First-principles data

When the reaction SiH2Cl* → SiH2* + Cl* on Si-terminated C54-TiSi2(111) is calculated with harmonic transition-state theory on optB88-vdW//rev-vdW-DF2 (remark: the same calculation in rev-vdW-DF2 missed its lab check on barriers), the log10(kf/s⁻¹) at 200 °C is 10.9, the log10(kf/s⁻¹) at 300 °C is 11.2, the log10(kf/s⁻¹) at 400 °C is 11.4 and the log10(k_rev/s⁻¹) at 300 °C, per site at unit coverages is 11.5.